Computed values

gas-phase ligand exchange WH2Cp2 + SiH2I2 → WHCp2I + SiH3I
functional: r²SCAN-D4//ωB97X-D3(BJ)
remark: not checked against measurements; part of the path wasn't followed, so the barrier may be higher
activation enthalpy ΔH‡ at 298 K for the singlet pathway from isolated reactants: 101.8 kJ mol⁻¹

gaseous BMe2(Me-amd), name: (N,N'-dimethylacetamidinato)dimethylborane
functional: PBE0-D3(BJ)//ωB97X-D3(BJ)
remark: not checked against measurements; the ion is at best metastable
vertical detachment energy of the anion: 0.55 eV

OH-terminated bixbyite Y2O3(111) with a bridging OH density of 3.1 nm⁻², O atom (in C2F3O2; bonded to C, and to Y of the surface) of the adsorbed product of the step OH* + CF3COOH → O2CCF3* + H2O, adsorbed at an areal density of 0.52/nm²
functional: HSE06 ΔSCF on r²SCAN+rVV10 geometries
remark: its lab check passed, but had no case like this; the product may have lower forms; less sure, as electrons probably drifted into a level that the hole pulls down
O 1s core ionization energy (relative to the vacuum level of the surface with no adsorbate, calibrated using one experimental peak): 536.51 eV
O 1s relative binding energy (substrate line set to zero): 3.70 eV

GaP, Te_P–V_Ga pair, charge -1, spin 1/2, about Cs symmetry, nucleus: Ga with 4 P at 2.35 to 2.38 Å, 2.35 Å from the atom with the most spin
functional: HSE
N↑ − N↓ in the atom's Voronoi cell: 0.006 electrons
atomic s spin population ρ_s (PAW sphere): -0.003 electrons
p-projected spin magnetization within the atom's PAW sphere: -0.005 electrons
d-orbital spin population in the atom's PAW sphere: 0.010 electrons